{"formula": "zinc-blende InSb", "sg": "F-43m", "case": "+2% uniaxial strain along [001], other dimensions held", "xc": "HSE03", "calculated band gap [eV]": 0.00, "observed": "unstrained InSb (sphalerite, F-43m): band gap = 0.17 eV (300 K, direct)"}
{"formula": "ZnCdAsI", "sg": "R3m", "case": "-1% biaxial strain in the (0001) plane", "xc": "PBE+D3(BJ)", "calculated band gap [eV]": 0.00}